Simulation summary

Compound  Symmetry  Theory  Inverse screening length μ [Å⁻¹]
monticellite (CaMgSiO4)  Pnma  a fit to the RPA's screening (on r²SCAN's bands)  1.42
sulvanite-type Cu₃NbTe₄  -  a fit to the RPA's screening (on r²SCAN's bands)  1.22
CuInSeS  Cc  a fit to the RPA's screening (on r²SCAN's bands)  1.21
β-NaVO₃  -  a fit to the RPA's screening (on r²SCAN's bands)  1.29